{"compound": "Ni₃GaSi₂", "space_group": "P6/mmm", "method": "MACE-MPA-0 (machine-learned potential)", "Voigt–Reuss–Hill shear modulus [GPa]": 90.28, "VRH-averaged elastic modulus E [GPa]": 228.2, "elastic constant C11 [GPa]": 270.8, "elastic constant C12 [GPa]": 89.70, "elastic constant C13 [GPa]": 85.83, "elastic constant C33 [GPa]": 404.4}
{"compound": "Y₂Sc₂AlN₅", "space_group": "R3m", "method": "PBEsol", "Voigt–Reuss–Hill shear modulus [GPa]": 124.5, "VRH-averaged elastic modulus E [GPa]": 308.1, "elastic constant C11 [GPa]": 359.1, "elastic constant C12 [GPa]": 124.5, "elastic constant C13 [GPa]": 97.26, "elastic constant C33 [GPa]": 405.1}
{"compound": "Hg3Zn3S4Te2", "space_group": "Cm", "method": "PBEsol", "Voigt–Reuss–Hill shear modulus [GPa]": 19.94, "VRH-averaged elastic modulus E [GPa]": 53.60, "highest phonon frequency at q = 0 for the cell used in the calculation [cm^-1]": 302.9, "ν (Hill average)": 0.344, "longitudinal sound speed in the polycrystalline material [km/s]": 3.577, "transverse elastic wave velocity in the polycrystal [km/s]": 1.746}
{"compound": "RhBiS", "space_group": "P213", "method": "r2SCAN", "Voigt–Reuss–Hill shear modulus [GPa]": 67.18, "VRH-averaged elastic modulus E [GPa]": 169.7, "elastic constant C11 [GPa]": 231.8, "elastic constant C12 [GPa]": 62.78, "elastic constant C44 [GPa]": 57.59}
{"compound": "KGaH₂", "space_group": "Cmcm", "method": "PBEsol", "Voigt–Reuss–Hill shear modulus [GPa]": 12.49, "VRH-averaged elastic modulus E [GPa]": 31.25, "ν (Hill average)": 0.251, "longitudinal sound speed in the polycrystalline material [km/s]": 3.780, "transverse elastic wave velocity in the polycrystal [km/s]": 2.180}
{"compound": "CdLa₂SiO₆", "space_group": "R3̄", "method": "MACE-MPA-0 (machine-learned potential)", "Voigt–Reuss–Hill shear modulus [GPa]": 39.15, "VRH-averaged elastic modulus E [GPa]": 107.4, "elastic constant C11 [GPa]": 220.5, "elastic constant C12 [GPa]": 106.9, "elastic constant C13 [GPa]": 87.56, "elastic constant C33 [GPa]": 253.3}
{"compound": "Eu₂HfZrP₄", "space_group": "P2/m", "method": "MACE-MPA-0 (machine-learned potential)", "remark": "not the ground state", "Voigt–Reuss–Hill shear modulus [GPa]": 65.25, "VRH-averaged elastic modulus E [GPa]": 156.5, "ν (Hill average)": 0.199, "longitudinal sound speed in the polycrystalline material [km/s]": 5.101, "transverse elastic wave velocity in the polycrystal [km/s]": 3.126, "elastic Debye temperature θD [K]": 368.4}
{"compound": "In₂BiAs", "space_group": "I4̄2d", "method": "PBEsol", "Voigt–Reuss–Hill shear modulus [GPa]": 19.42, "VRH-averaged elastic modulus E [GPa]": 50.83, "elastic constant C11 [GPa]": 61.73, "elastic constant C12 [GPa]": 35.51, "elastic constant C13 [GPa]": 36.01, "elastic constant C33 [GPa]": 60.57}
{"compound": "Sn₅CdS₆", "space_group": "C2/m", "method": "PBEsol", "Voigt–Reuss–Hill shear modulus [GPa]": 25.61, "VRH-averaged elastic modulus E [GPa]": 67.15, "ν (Hill average)": 0.311, "longitudinal sound speed in the polycrystalline material [km/s]": 4.173, "transverse elastic wave velocity in the polycrystal [km/s]": 2.184, "elastic Debye temperature θD [K]": 255.2}
{"compound": "MgLu2O4", "space_group": "Imma", "method": "PBEsol", "Voigt–Reuss–Hill shear modulus [GPa]": 52.14, "VRH-averaged elastic modulus E [GPa]": 139.4, "ν (Hill average)": 0.337, "longitudinal sound speed in the polycrystalline material [km/s]": 5.173, "transverse elastic wave velocity in the polycrystal [km/s]": 2.566}
{"compound": "CsRbSn₂O₃", "space_group": "C2", "method": "MACE-MPA-0 (machine-learned potential)", "Voigt–Reuss–Hill shear modulus [GPa]": 9.01, "VRH-averaged elastic modulus E [GPa]": 22.71, "ν (Hill average)": 0.260, "longitudinal sound speed in the polycrystalline material [km/s]": 2.508, "transverse elastic wave velocity in the polycrystal [km/s]": 1.429, "elastic Debye temperature θD [K]": 157.5}
{"compound": "In₄GaPSb₄", "space_group": "R3m", "method": "PET-MAD-S 1.6 (machine-learned potential)", "Voigt–Reuss–Hill shear modulus [GPa]": 22.77, "VRH-averaged elastic modulus E [GPa]": 58.74, "elastic constant C11 [GPa]": 79.51, "elastic constant C12 [GPa]": 30.15, "elastic constant C13 [GPa]": 27.46, "elastic constant C33 [GPa]": 91.08}
{"compound": "InGeSn₄Te₆", "space_group": "C2/m", "method": "PET-OMat-S (machine-learned potential)", "Voigt–Reuss–Hill shear modulus [GPa]": 20.07, "VRH-averaged elastic modulus E [GPa]": 51.15, "highest phonon frequency at q = 0 for the cell used in the calculation [cm^-1]": 134.5, "ν (Hill average)": 0.274, "longitudinal sound speed in the polycrystalline material [km/s]": 3.213, "transverse elastic wave velocity in the polycrystal [km/s]": 1.793}
{"compound": "Cd₂SbI", "space_group": "I4̄2d", "method": "PBEsol", "Voigt–Reuss–Hill shear modulus [GPa]": 8.66, "VRH-averaged elastic modulus E [GPa]": 23.57, "elastic constant C11 [GPa]": 32.88, "elastic constant C12 [GPa]": 25.36, "elastic constant C13 [GPa]": 24.27, "elastic constant C33 [GPa]": 40.35}
{"compound": "Pb₂SnF₈", "space_group": "C2/m", "method": "PBEsol", "Voigt–Reuss–Hill shear modulus [GPa]": 15.14, "VRH-averaged elastic modulus E [GPa]": 41.09, "ν (Hill average)": 0.357, "longitudinal sound speed in the polycrystalline material [km/s]": 3.304, "transverse elastic wave velocity in the polycrystal [km/s]": 1.559}
{"compound": "ScAgS₂", "space_group": "C2", "method": "PET-OMat-S+D3(BJ) (machine-learned potential)", "Voigt–Reuss–Hill shear modulus [GPa]": 25.94, "VRH-averaged elastic modulus E [GPa]": 69.97, "ν (Hill average)": 0.349, "longitudinal sound speed in the polycrystalline material [km/s]": 4.868, "transverse elastic wave velocity in the polycrystal [km/s]": 2.345, "elastic Debye temperature θD [K]": 293.6}